DFT results

| crystal | system | method | remark | Φ_(surface+adsorbate) [eV] |
|---|---|---|---|---|
| TiN(111) with a complete O monolayer at the would-be N positions and 1/3 ML of H bound to O | reacted Hf(NEtMe)4 (turned into C12H35HfN4 (with H3 from the slab, on O)), coverage 0.62 per nm² | r2SCAN on r2SCAN+rVV10 geometries | an idealized termination; other products may be lower | 2.05 |
| bare (110)-oriented tantalum surface | reacted W(CO)6 (split into C5O5W (on Ta) and CO (on Ta)), coverage 0.81 per nm² | r2SCAN on r2SCAN+rVV10 geometries | other products may be lower | 5.06 |